Calculations on C3H6N6O5 (space group P21/c) (at 3 GPa) with PBEsol+D3(BJ) (remark: doubtful) yield an electron band mass of 6.06 mₑ.
Calculations on ε-AuSn2 with r²SCAN yield an a-axis length of 6.959 Å, a length of lattice vector b of 7.065 Å, a c of 12.05 Å, a ρ of 9.740 g/cc and an average nearest-neighbour interatomic distance of 2.760 Å. In the lab, AuSn2 (Pbca) shows a = 6.86 Å (oP24, on the paper's own axes) and a density of 10.07 g/cm³ (ε, orthorhombic).